{"compound": "an S vacancy with added 2 F near the interface of amorphous HfO2 on monolayer MoS2", "system": "1.5 Å into the monolayer MoS2 from interface 1", "method": "HISS", "remark": "one site in one model; a metastable level in HSE06; the defect moves or rebonds away from this site; includes a wider rearrangement of the stack; involves a charge at which the stack's own anions bond to each other; the same calculation in HSE06 missed its lab check", "(+2/+1) charge transition level above the VBM of monolayer MoS2 [eV]": 1.35}